DFT results

Compound, Symmetry, Theory, ΔE_f [eV atom⁻¹]
Ag2Pd2Mg3, C2/m, r²SCAN, -0.4
Rh3CoTi4, P4/mmm, r²SCAN, -0.7
C5H4O4N2, P2_1, r²SCAN+rVV10, -0.2
U3In2Se6, C2/m, r²SCAN+rVV10, -1.2
MnScSi, P-62m, r²SCAN, -0.7
Al8MoHf3, R3m, r²SCAN, -0.4
Cu2LaGeP, P4/nmm, r²SCAN, -0.7
Y2RuCu, Fm-3m, r²SCAN, -0.3
AuPd2Mg2, C2/m, r²SCAN, -0.6
Rb2PbP4O12, I-4, r²SCAN, -2.3
Pd8Sn2Sb, C2/m, r²SCAN, -0.4
C15H12N2O4, P-1, r²SCAN+rVV10, -0.1